[r2SCAN] Co3PdNi2 (space group P3m1) (remark: doubtful: it includes the strain energy of another functional's geometry): ΔH_f = 0.07 eV/atom
[AM05] rock salt HfN: ΔH_f = -1.84 eV/atom [measured: formation enthalpy = -88.2 kcal/mol (B1, 298 K)]
[r2SCAN] Ba2 Ga1 O6 Sb1 (space group P4/mmm): ΔH_f = -2.39 eV/atom
[r2SCAN] Ge3 Si1 Sn2 (space group P3m1): ΔH_f = 0.09 eV/atom
[PBEsol] Ba1 Mg1 O1 S1 (space group Cmcm): ΔH_f = -2.27 eV/atom
[MACE-MPA-0 (machine-learned potential)] Pt2 Sc1 Ti1 (space group Amm2): ΔH_f = -1.03 eV/atom
[PBE+D3(BJ)] Cl8 In1 Ta1 (space group P2): ΔH_f = -1.30 eV/atom
[PET-OMat-S (machine-learned potential)] Nb1 Si4 Ti1 (space group Amm2): ΔH_f = -0.50 eV/atom
[MACE-MPA-0 (machine-learned potential)] Hf6ZrTaN8 (space group Fmm2): ΔH_f = -1.68 eV/atom
[revTPSS] Ga2 In1 Sb3 Te9, 2D sheet (remark: doubtful: it includes the strain energy of another functional's geometry): ΔH_f = -0.15 eV/atom
[PBE] Co2 Fe2 Ge2 Sc1 (space group Pnnm): ΔH_f = -0.35 eV/atom
[MACE-MPA-0 (machine-learned potential)] Al1 Ga2 Sb3 (space group Cm): ΔH_f = -0.17 eV/atom